* amorphous Al<sub>2</sub>O<sub>3</sub> surface bearing 7.2 OH groups per nm², reaction [C6H5FN]* + MoCl5 → Cl* + [C6H5FN]MoCl4 at a full inhibitor layer of FC6H4NH2 (bound by FC6H4NH2 + OH* → C6H5NF* + H2O; 3.6 per nm²), less one molecule per cell,, simulation cell cross-section 1.11 nm²: r2SCAN+rVV10 (remark: not checked against measurements; from a constrained structure, not a true saddle; one patch of a glass that a learned potential made; the products lie above the transition state; the slab has a lower form) E<sub>TS</sub> − E(separated reactants) -0.49 eV
* bare Ru(0001) slab, bis(cyclopentadienyl)dimethylhafnium adsorbed on a full inhibitor layer of trimethoxy(propyl)silane (bound by Si(nPr)(OMe)3 → SiC6H15O3* + ½ H2; 1.9 per nm²), simulation cell cross-section 1.57 nm²: transition-state theory on r2SCAN+rVV10 (remark: not checked against measurements; with estimated vibrations) Arrhenius activation energy for molecular desorption (250 °C) 0.57 eV, log10 of the pre-exponential for desorption of the adsorbed molecule without reaction, in s⁻¹, at 250 °C 17.8, log10 of the molecular desorption rate constant in s⁻¹ at 150 °C 10.9, log10 of the molecular desorption rate constant in s⁻¹ at 250 °C 12.3
* amorphous HfO<sub>2</sub> surface bearing 6.7 OH groups per nm², reaction [C6H6N]* + Hf(OiPr)4 → OiPr* + [C6H6N]Hf(OiPr)3 (Hf(OiPr)4 = tetraisopropoxohafnium) at a full inhibitor layer of aniline (bound by aniline + OH* → C6H6N* + H2O; 4.2 per nm²), simulation cell cross-section 1.19 nm²: rev-vdW-DF2//r2SCAN+rVV10 (remark: not checked against measurements; one patch of a glass that a learned potential made) reaction energy from the separated reactants to the adsorbed products -0.20 eV
* bare W(110) slab, reaction [C4H9S]* + ZrCp(NMe2)3 → NMe2* + [C4H9S]Zr(C5H5)(NMe2)2 (ZrCp(NMe2)3 = (cyclopentadienyl)tris(dimethylamido)zirconium) at a full inhibitor layer of butanethiol (bound by BuSH → C4H9S* + ½ H2; 6.1 per nm²), 1.48 nm² supercell, gas pressure 10 Pa: transition-state theory on rev-vdW-DF2//r2SCAN+rVV10 (remark: not checked against measurements; an inhibitor lifts off the surface, over an unknown barrier; from a constrained structure, not a true saddle; with estimated vibrations) log10 k<sub>fwd</sub> (k<sub>fwd</sub> in s⁻¹, adsorbed reactant) at 250 °C -77.2
* bare TiN(100), RuO4 adsorbed on a full inhibitor layer of benzaldehyde (bound by benzaldehyde → benzaldehyde*; 2.2 per nm²), 1.78 nm² cell, gas at 10 Pa: transition-state theory on r2SCAN+rVV10 (remark: not checked against measurements; with estimated vibrations) log₁₀ of the equilibrium fractional surface coverage of the undissociated molecule at 250 °C, reactions excluded 0.0
* H-terminated Si(100)-(2×1), one H per surface dimer atom, reaction NiCp2 → NiC10H10* (in which the surface's Si-Si bond parts; NiCp2 = bis(cyclopentadienyl)nickel), simulation cell cross-section 1.18 nm²: r2SCAN+rVV10 (remark: this method missed its lab check on barriers; a spin crossing wasn't calculated; its electronic state is in doubt) activation energy E<sub>a</sub> referenced to the adsorbed state 1.75 eV, E<sub>TS</sub> − E(separated reactants) 1.26 eV
* non-crystalline SiO<sub>2</sub> with an areal fluorine density of 4.1 atoms nm⁻², reaction MoOCl4 → MoOCl3* + Cl*, simulation cell cross-section 1.45 nm²: r2SCAN+rVV10 (remark: not checked against measurements; one patch of a glass that a learned potential made; the slab has a lower form) reaction energy from the separated reactants to the adsorbed products -0.93 eV
* amorphous Ta2O5 with 4.7 OH per nm², reaction O-H* + Ru(cymene)(chd) → O-Ru(chd)(cymene·H)* (Ru(cymene)(chd) = (1,3-cyclohexadiene)(p-cymene)ruthenium), 1.27 nm² cell: r2SCAN+rVV10 (remark: not checked against measurements; one patch of a glass that a learned potential made; the slab has a lower form) reaction energy from the separated reactants to the adsorbed products -0.51 eV
* H-covered Co(0001) (1 ML, fcc sites), reaction Mo(CO)6 → Mo(CO)5* + CO*, simulation cell cross-section 0.84 nm²: r2SCAN+rVV10 (remark: this method missed its lab check on barriers) activation energy E<sub>a</sub> referenced to the adsorbed state 1.15 eV, E<sub>TS</sub> − E(separated reactants) 0.69 eV
* bare Cu(100), reaction [C4H9S]* + MoCl5 → Cl* + [C4H9S]MoCl4 at a full inhibitor layer of butanethiol (bound by BuSH → C4H9S* + ½ H2; 5.9 per nm²), less one molecule per cell,, 1.01 nm² cell, gas at 10 Pa: transition-state theory on optB88-vdW//r2SCAN+rVV10 (remark: not checked against measurements; from a constrained structure, not a true saddle; the reference layer relaxed to a lower form; the top may be a constrained point on the way into the layer; with estimated vibrations) log10 of the reaction probability at 400 °C 0.0
* hydroxylated monoclinic ZrO2(-111), with 4.5 bridging OH per nm², carrying the product of Ru(C6H6)(chd) → Ru(C6H6)* + chd, reaction Ru(C6H6)* + H2 → RuH(C6H6·H)*, 1.33 nm² supercell, gas pressure 10 Pa: transition-state theory on ωB97M-V//r2SCAN+rVV10 (remark: not checked against measurements; a lower path may exist; the path runs on past a lower product; the product can fall back, so it assumes a further step that takes 1 s; with estimated vibrations) log10 of the net rate per site in s⁻¹ at 150 °C, ignoring competing reactions -9.4, log10 of the net rate per site in s⁻¹ at 250 °C, ignoring competing reactions -9.8, log10 of the net rate per site in s⁻¹ at 350 °C, ignoring competing reactions -10.0, log10 of the net rate per site in s⁻¹ at 450 °C, ignoring competing reactions -10.2
* H-terminated Ge(100)-(2×1), one H per surface dimer atom, reaction Ge-H* + SiHCl3 → Ge-Cl* + SiH2Cl2, simulation cell cross-section 1.28 nm²: optB88-vdW//r2SCAN+rVV10 (remark: not checked against measurements) reaction energy from the separated reactants to the adsorbed products -0.29 eV, net reaction energy with reactants and products at infinite separation 0.04 eV, by-product desorption energy 0.33 eV